U2AsN2 (P-3m1, #164) / TM / magnetic moment 0.58 μ_B/atom